DFT results

We ran PBEsol on the (010) surface of ScInZnSe3 [P21/m] (7.8 Å film) and found that its electron affinity (EA) is 3.70 eV.

When the (110) face of calcium squarate (CaC4O4) [I4_1/amd, no. 141] (9.7 Å film) is calculated with HISS, the electron affinity (EA) is 2.76 eV.

When the (100) face of Sc2Ga3AlN6 (scandium gallium aluminum nitride) [C2/m, no. 12] (4.5 Å film) is calculated with r²SCAN+SOC, the electron affinity (EA) is 2.77 eV.

We ran HSE06 on the (010) face of HgZn2Te3 (mercury zinc telluride) [Imm2, no. 44] (6.6 Å film) and found that its electron affinity (EA) is 3.45 eV.

When an ultrathin sheet of SnZrBr6 (tin zirconium bromide) [C2/m, no. 12] (2 layers) is calculated with LDA, the electron affinity (EA) is 4.67 eV.

When ordered Mg0.5Zn0.5Se(010) surface [Pna2_1, no. 33] (8.2 Å film) is calculated with GAM, the electron affinity (EA) is 3.47 eV.

We ran r2SCAN on the (100) face of RbAg2Cl3 (rubidium silver chloride) [Immm, no. 71] (8.5 Å film) and found that its electron affinity (EA) is 3.17 eV.

We ran HISS on the (010) face of AgSn2As3 (silver tin arsenide) [Cc, no. 9] (6.4 Å film) and found that its electron affinity (EA) is 4.96 eV.

When the (100) surface of Ba2AgSbO6 [I4/m] (11.2 Å film) is calculated with vdW-DF-cx, the electron affinity (EA) is 5.17 eV.

When the (110) face of Ba2AuSb (barium gold antimonide) [Fm-3m, no. 225] (11.5 Å film) is calculated with HSE06, the electron affinity (EA) is 2.43 eV.

We ran r2SCAN on Ag2AlBO4(100) surface [I-4, no. 82] (9.6 Å film) and found that its electron affinity (EA) is 4.15 eV.

When AgBi2Se3Cl(010) surface [P2_1/m, no. 11] (10.2 Å film) is calculated with PBEsol, the electron affinity (EA) is 4.10 eV.

We ran r²SCAN+rVV10 on the (100) face of Sr2IrNiO6 (strontium iridium nickel oxide) [I4/m, no. 87] (5.5 Å film) and found that its electron affinity (EA) is 4.95 eV.

When the (10-10) face of CdZn2Se3 (cadmium zinc selenide) [P31m, no. 157] (18.4 Å film) is calculated with r²SCAN+D3(BJ)-ATM, the electron affinity (EA) is 3.98 eV.

We ran HSEsol on MgCd3SSe3(010) surface [Cm, no. 8] (10.6 Å film) and found that its electron affinity (EA) is 3.95 eV.

We ran PBEsol on Ga3PAs2(100) surface [C2, no. 5] (5.9 Å film) and found that its electron affinity (EA) is 4.92 eV.

When the (11-20) surface of SrCu2Se2 [P-3m1] (8.2 Å film) is calculated with r2SCAN, the electron affinity (EA) is 2.48 eV.

When an ultrathin sheet of ordered GaTe0.5S0.5 [P6_3mc, no. 186] (2 layers) is calculated with r²SCAN+D3(BJ) (remark: doubtful), the electron affinity (EA) is 3.70 eV.

When the (11-20) surface of InAlPSb [R3m] (6.3 Å film) is calculated with HSE06, the electron affinity (EA) is 4.51 eV.

We ran HSE06 on the (11-20) surface of KBiSSe [R3m] (4.2 Å film) and found that its electron affinity (EA) is 2.01 eV.

We ran r2SCAN on the (001) face of Rh2WO6 (rhodium tungsten oxide) [P4_2/mnm, no. 136] (13.5 Å film) and found that its electron affinity (EA) is 4.25 eV.

When a sheet of WMoS3Se [Pmn21] (1 layer) is calculated with LDA (remark: doubtful), the electron affinity (EA) is 4.30 eV.

We ran LDA on BaBiS2F(100) surface [P4/nmm, no. 129] (10.5 Å film) and found that its electron affinity (EA) is 4.68 eV.

We ran HSE06 on ordered In0.5Al0.5Se(11-20) surface [R3m, no. 160] (9.3 Å film) and found that its electron affinity (EA) is 3.99 eV.